Simulation summary

r2SCAN meta-GGA predicts that MoPt2-type CrNi2 has an intraband plasma frequency of 3.27 eV, an RMS Fermi velocity of 2.20 ×10⁵ m/s, a ρλ of 11.7 ×10⁻¹⁶ Ω m², a minimum plasma frequency of 2.96 eV, a plasma frequency along the direction where it is highest of 3.57 eV and a ρλ product along the best axis of 9.68 ×10⁻¹⁶ Ω m². r2SCAN meta-GGA gives Sr2YPt9 [R-3m] a volume-specific absorption cross-section σ_abs/V of a small sphere in H₂O (400–700 nm) of 16 μm²/μm³ and a volume-specific absorption cross-section σ_abs/V of a small sphere in H₂O (700–1350 nm) of 4.3 μm²/μm³. r2SCAN+rVV10 predicts that Na4SnTe4 [P2_12_12_1] has an electron DOS effective mass of 0.99 m₀, a conduction band effective density of states N_c at 300 K of 2.5e+19 cm⁻³, an energy difference between the first and second conduction bands of 0.05 eV, a hole effective mass of 1.3 m₀, a m*_DOS,h of 2.3 m₀ and a N_v at 300 K of 8.7e+19 cm⁻³. r2SCAN meta-GGA gives Y4Ti3SnO14 [R-3m] a G of 108 GPa, a modulus of elasticity of 274 GPa, a Poisson ratio of 0.27, a crystallographic density D_x of 5.31 g/cc, a modulus of hydrostatic compression of 198 GPa and a universal anisotropy index A^U of 0.06. r2SCAN meta-GGA predicts that CoRhPt6 [P4/mmm] has a 3d-projected electron count per Co site in the occupied bands of 7.5, a mean energy of the filled cobalt 3d states measured from the Fermi level of -2.86 eV, a 4d-projected electron count per Rh site in the occupied bands of 8.2, a mean energy of the filled rhodium 4d states measured from the Fermi level of -2.62 eV, a 5d-projected electron count per Pt site in the occupied bands of 8.9 and a mean energy of the filled platinum 5d states measured from the Fermi level of -3.65 eV. r2SCAN meta-GGA gives AcBiTiO6 [P-31c] a 5f-projected electron count per Ac site in the occupied bands of 0.4, an Ac 5f-band center vs. VBM (occupied states) of -1.59 eV, a 3d-projected electron count per Ti site in the occupied bands of 1.9, a Ti 3d-band center vs. VBM (occupied states) of -2.51 eV, a 2p-projected electron count per O site in the occupied bands of 4.9 and an O 2p-band center vs. VBM (occupied states) of -1.62 eV. r2SCAN meta-GGA predicts that Na4AlSbO6 [C2] has a mean atomic volume of 10.9 Å³/atom. r2SCAN meta-GGA predicts that Ba2CuReO6 [R-3m] has an enthalpy of formation of -2.25 eV/atom. r2SCAN meta-GGA gives europium borohydride [Fdd2] a magnetic moment of 0.64 μ_B/atom. r2SCAN+rVV10 predicts that aluminium monosulfide [C2/m] has an enthalpy of formation of -0.97 eV/atom. r2SCAN+rVV10 shifted to the HSE06 gap gives Rb3Pb2USe6 [C2/m] a calculated absorption edge offset above E_g of 0.23 eV, a direct optical absorption onset E_onset at 10 μm⁻¹ of 2.65 eV, an absorption coefficient at 589 nm from direct transitions of 0.73 per μm and an ideal solar cell efficiency for a 0.5 μm thick absorber with direct absorption only of 17.6 %. r2SCAN meta-GGA gives MgCrB4 [P6/mmm] an EFG tensor eigenvalue V_zz for Mg of -0.14 ×10²¹ V/m², an EFG asymmetry (Mg) of 0.42, a modulus of the magnesium nuclear quadrupole coupling e²Qq/h of 0.691 MHz, a highest-frequency Mg NQR line of 0.201 MHz, an EFG tensor eigenvalue V_zz for Cr of -2.03 ×10²¹ V/m² and an EFG asymmetry (Cr) of 0.35.